Computed values

ordered Hf<sub>0.5</sub>Zr<sub>0.5</sub>Co<sub>2</sub> (space group F-43m) was studied in DFT-r2SCAN, where its lattice constant a equals 6.820 Å, its density equals 10.59 g/cm³ and its mean distance to the nearest neighbour equals 2.544 Å.
FeNiLi<sub>2</sub> (space group P4mm) was studied in DFT-PBEsol, where its orbital moment of the most magnetic element equals 0.075 μB.
Li2SnF6 (space group P312) was studied in DFT-r2SCAN, where its density equals 4.091 g/cm³, its mean distance to the nearest neighbour equals 1.996 Å, its lattice constant a equals 5.087 Å, its lattice constant c equals 4.467 Å and its mean distance from the Sn site to its 6 nearest neighbours equals 1.983 Å.
MnCo<sub>3</sub>Pt<sub>2</sub>Ni<sub>2</sub> (space group P-4m2) was studied in DFT-PBEsol, where its shear modulus (Hill average) equals 103.9 GPa, its Young's modulus (Hill average) equals 268.1 GPa, its elastic constant C11 equals 299.3 GPa, its elastic constant C12 equals 169.5 GPa, its elastic constant C13 equals 171.8 GPa and its elastic constant C33 equals 294.5 GPa.
Within HLE17, ordered Ga<sub>0.4</sub>Al<sub>0.6</sub>As<sub>0.2</sub>Sb<sub>0.8</sub> (space group Cm) (+1% [010] uniaxial strain) is found to have a mean electron effective mass of 0.06 electron masses.
Na<sub>2</sub>PtC<sub>6</sub>N<sub>6</sub> (space group P-31m) was studied in SCAN (remark: doubtful), where its hole mass (harmonic mean over directions) equals 3.244 m_e.
Within DFT-PBEsol, Hf<sub>2</sub>PdNi<sub>3</sub>Al<sub>2</sub> (space group P3m1) (-1.5% [11-20] uniaxial strain) is found to have a density of states within about 0.2 eV of the Fermi level of 0.591 states/eV per atom, an energy relative to the unstrained cell of 1.982 meV/atom and a uniaxial stress, positive in tension of -2.754 GPa.
NaZnCdInS4 (space group P1) was studied in DFT-r2SCAN, where its volume equals 24.2 Å³ per atom.
Within DFT-PBEsol, Ti<sub>2</sub>IrAl<sub>5</sub> (space group C2/m) is found to have a density of states within about 0.2 eV of the Fermi level of 0.536 states/eV per atom, a shear modulus (Hill average) of 67.21 GPa, a Young's modulus (Hill average) of 173.2 GPa, a Poisson's ratio (Hill average) of 0.288, a longitudinal speed of sound in a polycrystal of 6.253 km/s and a transverse speed of sound in a polycrystal of 3.410 km/s.
C4H5Br3O3 (space group P-1) (at 6 GPa) was studied in N12-SX, where its calculated band gap equals 4.48 eV.
Within DFT-PBEsol, Hf2Zr7C6 (space group P1) is found to have a formation energy of -0.81 eV per atom.
Li<sub>2</sub>TiCl<sub>6</sub> (space group P-31m) was studied in PET-OMAD-S+D3(BJ) (machine-learned potential), where its bulk modulus equals 22 GPa.
PbRaLi2Se4 (space group No. 121) was studied in PET-MAD-S 1.6 (machine-learned potential) (remark: without LO-TO splitting), where its highest zone-center phonon frequency equals 267 cm⁻¹.
Within rVV10, CS14 (space group R-3m) is found to have a lowest optical phonon at the zone centre (negative if imaginary) of 34.97 cm⁻¹.
Within DFT-HSE06, Tl<sub>2</sub>SCl<sub>4</sub>Br<sub>2</sub> (space group I4/mmm) (lattice fixed to that of Tl<sub>2</sub>SeCl<sub>4</sub>Br<sub>2</sub>) is found to have a calculated smallest direct gap of 2.914 eV.
Within DFT-r2SCAN, mercuric telluride (HgTe) (space group P3<sub>2</sub>21) is found to have a median energy of the optical transitions of 2.986 eV.
Within DFT-PBEsol, RbCuCaS2 (space group Cmme) is found to have a lowest optical phonon at the zone centre (negative if imaginary) of -37.40 cm⁻¹, a mean electronic relative permittivity of 4.142 and a long-wavelength refractive index (mean over directions) of 2.035.
RhNi<sub>7</sub> (space group Fm-3m) was studied in DFT-r2SCAN, where its volume equals 11.1 Å³ per atom.
Within DFT-HSE06, Mg<sub>2</sub>PbZn<sub>2</sub>Te<sub>5</sub> (space group I-4m2) is found to have a density of 4.980 g/cm³, a mean distance to the nearest neighbour of 2.765 Å, a lattice constant a of 4.514 Å, a lattice constant c of 33.53 Å and a mean distance from the Pb site to its 4 nearest neighbours of 3.130 Å.
Within SCAN, NbMo<sub>2</sub>O<sub>8</sub> (space group P-3m1) is found to have a calculated band gap of 0.00 eV.
Sc<sub>2</sub>ZrAs<sub>3</sub> (space group I4/mmm) (lattice fixed to that of Sc<sub>2</sub>TiAs<sub>3</sub>) was studied in DFT-r2SCAN, where its density of states within about 0.2 eV of the Fermi level equals 0.265 states/eV per atom.
MnPd4CuGa2 (space group P4/mmm) (at 6 GPa) was studied in PBEsol+DMFT, where its largest lasting moment of a d shell in the paramagnet equals 3.846 μB and its largest instantaneous moment of a d shell equals 3.950 μB.
Within SevenNet-l3i5 (machine-learned potential), Sr<sub>3</sub>NiN<sub>2</sub>O (space group P4/mmm) (remark: not the ground state) is found to have a bulk modulus of 71 GPa.
Within DFT-PBEsol, Ag<sub>4</sub>Mg<sub>5</sub>In (space group P4/mmm) is found to have a calculated band gap of 0.00 eV.
C<sub>16</sub>H<sub>4</sub>Cl<sub>4</sub>N<sub>4</sub> (space group P-1) (+1% equibiaxial strain in (001)) was studied in r²SCAN+rVV10, where its energy relative to the unstrained cell equals 0.101 meV/atom and its mean in-plane stress, positive in tension equals 0.151 GPa.
Within PET-MAD-S 1.6 (machine-learned potential), LiCaLuF<sub>6</sub> (space group P3) is found to have a shear modulus (Hill average) of 46.36 GPa, a Young's modulus (Hill average) of 118.1 GPa, an elastic constant C11 of 126.8 GPa, an elastic constant C12 of 55.60 GPa, an elastic constant C13 of 63.74 GPa and an elastic constant C33 of 173.0 GPa.
VSn2S6 (space group R-3) was studied in DFT (LDA) (remark: doubtful: it includes the strain energy of another functional's geometry), where its formation energy equals -0.60 eV per atom.
neptunium tetrabromide (NpBr<sub>4</sub>) (space group I4<sub>1</sub>/amd) (+0.75% equibiaxial strain in (100)) was studied in DFT-r2SCAN, where its largest spin moment on one atom equals 3.091 μB, its energy relative to the unstrained cell equals 0.746 meV/atom and its mean in-plane stress, positive in tension equals 0.493 GPa.
MnCu5As (space group P4/mmm) (at 10 GPa) was studied in DFT-PBEsol, where its net magnetic moment equals 0.55 μB per atom.
Within DFT-HSE06, InGa<sub>3</sub>Al<sub>3</sub>As<sub>7</sub> (space group R3m) (-2.25% equibiaxial strain in (0001)) is found to have a calculated smallest direct gap of 1.266 eV, a hole mass (harmonic mean over directions) of 0.263 m_e, an energy relative to the unstrained cell of 12.52 meV/atom and a mean in-plane stress, positive in tension of -3.890 GPa.
Nb<sub>6</sub>WSi (space group Pm-3) was studied in SevenNet-0 (machine-learned potential), where its shear modulus (Hill average) equals 55.65 GPa, its Young's modulus (Hill average) equals 152.8 GPa, its elastic constant C11 equals 301.3 GPa, its elastic constant C12 equals 149.9 GPa, its elastic constant C44 equals 45.21 GPa and its Poisson's ratio (Hill average) equals 0.373.
chalcopyrite CdSnAs2 (space group I-42d) (+1.5% biaxial strain in the (110) plane) was studied in DFT-r2SCAN, where its energy relative to the unstrained cell equals 3.845 meV/atom and its mean in-plane stress, positive in tension equals 1.510 GPa.